rev-vdW-DF2+U predicts that GeO3Ti (Pm-3m) has a shear modulus (VRH average) of 87.08 GPa, a modulus of elasticity (Hill average) of 225.2 GPa, a single-crystal elastic constant C11 of 326.0 GPa, a single-crystal elastic constant C12 of 109.0 GPa and a single-crystal elastic constant C44 of 75.14 GPa.